Computed values

Task: estimate the GGA-PBEsol result for the (010) face of tantalum monoboride (space group Cmcm).
Answer: work function 4.9 eV
In the lab, TaB (Cmcm) shows a work function of 2.89 eV.

Task: estimate the DD-r2SCANH with spin-orbit coupling result for PbPa2O6 (space group P-31m).
Answer: computed band gap 4.7 eV

Task: estimate the HSE result for Ru2TaIn (space group Fm-3m).
Answer: computed least direct gap 0.47 eV and computed band gap with spin-orbit coupling 0.27 eV

Task: estimate the the study of adsorption in HSE06+D4 (starting from r2SCAN's structures) result for the (01-12) face of Ag3CrF6 (space group R-3c).
Answer: adsorption energy of CO by HSE06+D4 -0.85 eV

Task: estimate the r²SCAN result for Li2BaGeS4 (space group I-42m).
Answer: density 3.23 g/cm³, energy above competing phases -23 meV/atom and cohesive energy 4.07 eV/atom
As measured, Li2BaGeS4 (I-42m) has a density of 3.303 g/cm³ (tetragonal, X-ray density).

Task: estimate the r²SCAN result for Ti4Co7Si4 (space group P-4m2).
Answer: density 6.55 g/cm³, energy above competing phases 29 meV/atom, cohesive energy 5.37 eV/atom and states at Fermi level 0.31 per eV per atom

Task: estimate the r²SCAN result for Rb2Sc6Se6S3 (space group P-31m).
Answer: energy of formation -1.9 eV/atom

Task: estimate the r²SCAN result for the neutral V_O defect in La7Sc8ThO24 (space group Pm) (O-rich growth conditions).
Answer: defect formation energy 6.6 eV

Task: estimate the r²SCAN result for the (001) face of Ni2Pt3 (space group P-1) (slab: large).
Answer: adsorption energy of H by r2SCAN -0.30 eV, adsorption energy of S by r2SCAN -0.84 eV and adsorption energy of H less that of S by r2SCAN 0.54 eV

Q: What does r²SCAN give for PaCo2Si2 (space group I4/mmm)?
A: The mean energy of a set of vacancies is 2.63 eV.

Q: What does r²SCAN give for BaSrZrTi2O8 (space group C2)?
A: The density is 5.32 g/cm³ and the cohesive energy is 6.64 eV/atom.

Q: What does r²SCAN give for Ba2V2O7 (space group P-1)?
A: The net moment is 0.0 μB/atom.

Task: estimate the r2SCAN+rVV10 result for CsLaTi2O6 (space group Pm-3m).
Answer: energy of formation -3.3 eV/atom

Q: What does r²SCAN give for Sc3Mg12Si (space group P2_1/m)?
A: The shear modulus is 21 GPa and the Young's modulus is 54 GPa.

Task: estimate the r2SCAN+rVV10 result for BaBe2As2 (space group I4/mmm).
Answer: density 5.18 g/cm³, energy above competing phases -82 meV/atom and cohesive energy 4.02 eV/atom

Q: What does r²SCAN give for zinc difluoride (space group Pnma)?
A: The shear modulus is 23 GPa and the Young's modulus is 56 GPa.
When ZnF2 (rutile, P42/mnm) is measured, the shear modulus is 39.33 GPa (298 K, Hill average of single-crystal constants, ultrasonic pulse).